Calculated properties

- wurtzite GaN (P63mc), Cd on Ga's site, charge 0, spin 1/2, about Cs symmetry, nucleus: Ga with 4 N at 1.94 to 1.95 Å, 3.52 Å from the atom with the most spin: r2SCAN on HSE06 geometries ⁶⁹Ga quadrupole coupling constant -0.96 MHz, net spin within the atom's Voronoi cell -0.002 electrons